First-principles data

formula	symmetry	system	method	remark	result
CaGe2P2	R-3m	-	r2SCAN+rVV10	-	a 3.810 angstrom; unit cell dimension c 24.35 angstrom
orthorhombic Ag2TlAsS4(010) surface	I222, no. 23	16.9 Å film	r2SCAN	-	specific surface energy 0.19 J/m²
rhombohedral InGa6P3As4	R3m, no. 160	neutral P_{Ga} defect (site 4 of 6), 42-atom cell, from the pure elements	SOGGA11	doubtful: it includes the strain energy of another functional's geometry	formation energy E_f 2.50 eV
monoclinic Ga2NAs	Pm, no. 6	O_{N} defect (site 3 of 3), 1 in 6	SCAN+rVV10	-	DOS near E_F (about ±0.4 eV) 0.136 states/eV per atom
tetragonal MgY2Au	P4/mmm, no. 123	-	MACE-MPA-0 (machine-learned potential)	-	bulk elastic modulus 53 GPa
Hf2TiS5Se	-	two-dimensional (2D) nanosheet	PBEsol	-	CBM depth below vacuum 5.49 eV
CaPtGe	Imm2	Al substituting for Pt, 1 in 8	HISS	-	DOS near E_F (about ±0.4 eV) 0.217 states/eV per atom
monoclinic Au3Al3Se5S	Cm, no. 8	-	PBEsol	-	polycrystalline transverse sound velocity 1.770 km/s; Debye temperature Θ_D from the average sound velocity 211.9 K
Pb4O2SBr2	C2/m	(010) surface, 4.1 Å film	LDA	-	CBM depth below vacuum 3.06 eV
tetragonal Ir3Si	I4/mcm, no. 140	-	mBEEF	-	DOS near E_F (about ±0.2 eV) 0.554 states/eV per atom
TaVGe	Pnma	(010) surface, 6.8 Å film	HISS	-	DOS near E_F (about ±0.2 eV) 0.370 states/eV per atom
HfPt4S4Se6	C2/m	neutral S vacancy (next to 2 Hf and 1 Pt), 30-atom cell	HSE06+D3(BJ)	-	theoretical widest DOS gap near the Fermi level E_F 0.839 eV; theoretical E_gap (HOMO-LUMO) 0.839 eV
TiPd2Zn3	P4mm	(110) surface, 4.5 Å film	LDA	-	total magnetic moment per atom 0.05 μB/atom
ScSb3Se4TeS	Pm	-	LC-ωPBE	-	theoretical energy band gap 4.83 eV
rhombohedral Li2SeI6	R-3, no. 148	two-dimensional (2D) nanosheet, 3 layers	r2SCAN+D4	-	CBM depth below vacuum 4.59 eV
tetragonal RhAl8(100) surface	I4/mmm, no. 139	16.8 Å film	r2SCAN	-	mean nearest-neighbour (NN) spacing 2.688 angstrom; slab thickness between the outermost nuclei 15.24 angstrom; minimum interatomic distance 2.621 angstrom